Compound & Symmetry & System & Method & Calculated band gap [eV] \\
\hline
antifluorite Li2Te & Fm-3m & at 1.5 GPa & GW (G₀W₀@PBE) & 3.54 \\
rhombohedral WGeC$_2$ & R3m & at the lattice parameters of WSiC$_2$ & r²SCAN & 0.00 \\